| Crystal | Symmetry | Functional | Result |
|---|---|---|---|
| O7 P2 Sb1 | P2_1/c | r²SCAN + SOC | VB spin splitting 0.00 meV; valence-band spin-splitting constant 0.00 eV Å; conduction-band spin splitting 0.00 meV; spin-splitting parameter α of the conduction band 0.00 eV Å |
| C14H11ClN2O4S | P2_1 | r²SCAN + SOC | VB spin splitting 0.00 meV; conduction-band spin splitting 0.00 meV |
| Ca2 Ge1 Te3 | Immm | r²SCAN + SOC | VB spin splitting 0.00 meV; valence-band spin-splitting constant 0.00 eV Å; conduction-band spin splitting 0.00 meV; spin-splitting parameter α of the conduction band 0.00 eV Å |
| O2 Si1 | C222_1 | r²SCAN + SOC | VB spin splitting 0.00 meV; conduction-band spin splitting 0.00 meV |